{"formula": "Pt2Si", "sg": "I4/mmm, #139", "case": "(100)-oriented surface, 5.9 Å thick", "xc": "PBEsol", "surface energy σ [J/m²]": 1.79}
{"formula": "PdGa5", "sg": "I4/mcm, #140", "xc": "rSCAN", "remark": "doubtful", "electronic density of states near the Fermi level (within about 0.4 eV) [states/eV per atom]": 0.219}
{"formula": "Cd2Zn3S3Se2", "sg": "R3m, #160", "xc": "LDA", "compression modulus [GPa]": 70}
{"formula": "GeBiSbSe4", "sg": "R3m, #160", "xc": "PET-OMAD-S (machine-learned potential)", "remark": "doubtful: it includes the strain energy of another functional's geometry", "enthalpy of formation [eV/atom]": -0.27}
{"formula": "LiBSiO4", "sg": "I-4", "case": "neutral Si vacancy, 35-atom cell", "xc": "PBEsol", "calculated largest gap near E_F [eV]": 5.198, "calculated ε(lowest unoccupied) − ε(highest occupied) [eV]": 0.348}
{"formula": "TiSnS4", "sg": "C2/m, #12", "xc": "r2SCAN+rVV10", "calculated bandgap [eV]": 0.00}
{"formula": "KNa3In4Te8", "sg": "P422, #89", "xc": "r2SCAN", "volume [A^3/atom]": 32.7}
{"formula": "InGaNAs", "sg": "P3m1", "case": "(11-20) surface, 3.8 Å film", "xc": "PBE", "average nearest-neighbor distance [Å]": 2.051, "distance between the top and bottom atomic planes of the slab [Å]": 2.983, "minimum interatomic distance [Å]": 1.848}